First-principles data

| Crystal | Symmetry | Theory | Remark | Top optical phonon [cm-1] |
|---|---|---|---|---|
| Pt7SnSb2 | I4/mmm | PBEsol | without LO-TO splitting | 214 |
| Ti2AlO5 | Cmcm | SevenNet-0 (machine-learned potential) | without LO-TO splitting | 749 |
| Hg3S2Te | Cc | Stillinger-Weber (force field) | without LO-TO splitting | 341 |
| Sn2ZrHf2S10 | Cm | SevenNet-0+D3(BJ) (machine-learned potential) | without LO-TO splitting | 324 |